Computed values

With r²SCAN with HSE06's shift, we obtain for amorphous Al57Mg33Si10 oxide (remark: a learned potential made the glass) a calculated Tauc gap of 5.21 eV and a refractive index at 633 nm of 1.651.
With r²SCAN with HSE06's shift, we obtain for melt-quenched amorphous Al0.58Sc0.34Hf0.08O1.54 (remark: a learned potential made the glass) a calculated Tauc gap of 5.78 eV and a refractive index at 633 nm of 1.857.
Calculations on melt-quenched amorphous As22Si21Te57 with r²SCAN with HSE06's shift (remark: a learned potential made the glass; this method failed a lab check: Tauc gap, between like materials) yield a calculated Tauc gap of 0.991 eV.
Calculations on melt-quenched amorphous Ta0.54Ti0.36Bi0.1O2.22 with r²SCAN with HSE06's shift (remark: a learned potential made the glass) yield a calculated Tauc gap of 4.20 eV and a refractive index at 633 nm of 2.265.
Calculations on melt-quenched amorphous Al0.28Si0.27K0.25B0.2O1.385 with r²SCAN with HSE06's shift (remark: a learned potential made the glass) yield a calculated Tauc gap of 6.26 eV and a refractive index at 633 nm of 1.495.
Calculations on melt-quenched amorphous Hf0.51Ta0.36Al0.13O2.115 with r²SCAN with HSE06's shift (remark: a learned potential made the glass) yield a calculated Tauc gap of 4.79 eV and a refractive index at 633 nm of 2.072.
With r²SCAN with HSE06's shift, we obtain for melt-quenched amorphous Sb37Te63 (remark: a learned potential made the glass; this method failed a lab check: Tauc gap, between like materials) a calculated Tauc gap of 0.666 eV.
Calculations on melt-quenched amorphous SiHfZrOxNy (Si:Hf:Zr = 40:35:25, O:N = 53:47) with r²SCAN with HSE06's shift (remark: a learned potential made the glass) yield a calculated Tauc gap of 3.50 eV and a refractive index at 633 nm of 2.220.
Calculations on melt-quenched amorphous Ge35Sb15Se50 with r²SCAN with HSE06's shift (remark: a learned potential made the glass; this method failed a lab check: Tauc gap, between like materials) yield a calculated Tauc gap of 0.698 eV.
With r²SCAN with HSE06's shift, we obtain for amorphous Sn68In21Al11 oxide (remark: a learned potential made the glass) a calculated Tauc gap of 2.31 eV and a refractive index at 633 nm of 2.059.
Calculations on melt-quenched amorphous SiAlZrOxNy (Si:Al:Zr = 63:23:14, O:N = 68:32) with r²SCAN with HSE06's shift (remark: a learned potential made the glass) yield a calculated Tauc gap of 4.45 eV and a refractive index at 633 nm of 1.803.
Calculations on melt-quenched amorphous As15Ge30Sb24Se31 with r²SCAN with HSE06's shift (remark: a learned potential made the glass; this method failed a lab check: Tauc gap, between like materials) yield a calculated Tauc gap of 0.545 eV.